Computed values

DFT (PBEsol) gives hexagonal CoNiPd₂ intermetallic (space group No. 187) a volume per atom of 12.8 Å3/atom.

TM gives hexagonal cadmium molybdenum fluoride (CdMoF₆) (space group No. 194) (remark: doubtful: it includes the strain energy of another functional's geometry) an enthalpy of formation of -2.10 eV per atom.